DFT results

formula & case & theory & remark & segregation energy at the most stable site, relative to the most stable site in bulk Mo (negative = bound) [eV] \\
\hline
bcc Mo Σ9 (221)[1-10] symmetrical tilt grain boundary containing Mn & boundary loaded with 1.12 solute atoms per nm² & r2SCAN & this method missed its lab check & -0.90 \\